DFT results

r2SCAN+rVV10 run on monoclinic InPuBr4 (C2/c, #15) finished: magnetization M = 0.83 Bohr magnetons per atom
DFT-r2SCAN run on orthorhombic Sc3CuN (Cmcm, #63) finished: magnetization M = 0.26 Bohr magnetons per atom
DFT-r2SCAN run on tetragonal Ti3Ni4Al (P4/mmm, #123) finished: magnetization M = 0.00 Bohr magnetons per atom
DFT-r2SCAN run on tetragonal YNi4Pt8 (I4/mmm, #139) finished: magnetization M = 0.43 Bohr magnetons per atom
r2SCAN+rVV10 run on rhombohedral Y7FeI12 (R-3, #148) finished: magnetization M = 0.05 Bohr magnetons per atom
r2SCAN+rVV10 run on tetragonal Rb2Ag3Cl8 (P4/mmm, #123) finished: magnetization M = 0.00 Bohr magnetons per atom
r2SCAN+U run on Ac2FeIrO8 (P-1) finished: magnetization M = 0.00 Bohr magnetons per atom
r2SCAN+U run on orthorhombic Ce4AmO9 (Imm2, #44) finished: magnetization M = 0.50 Bohr magnetons per atom
r2SCAN+rVV10 run on monoclinic Cs5Ti2S6 (C2/c, #15) finished: magnetization M = 0.08 Bohr magnetons per atom
DFT-r2SCAN run on triclinic CuZn4(TeO3)4Cl2 (P-1, #2) finished: magnetization M = 0.00 Bohr magnetons per atom
DFT-r2SCAN run on monoclinic EuSnF7 (P2_1/c, #14) finished: magnetization M = 0.67 Bohr magnetons per atom
DFT-r2SCAN run on Sc4CoNi2 (R-3m) finished: magnetization M = 0.00 Bohr magnetons per atom
DFT-r2SCAN run on monoclinic La2IrGe2 (C2/m, #12) finished: magnetization M = 0.00 Bohr magnetons per atom
DFT-r2SCAN run on triclinic CaAgW2O8 (P-1, #2) finished: magnetization M = 0.00 Bohr magnetons per atom
DFT-r2SCAN run on orthorhombic SrCaMnS3 (Pnma, #62) finished: magnetization M = 0.00 Bohr magnetons per atom
DFT-r2SCAN run on rhombohedral K4Sc3RuO8 (R-3m, #166) finished: magnetization M = 0.00 Bohr magnetons per atom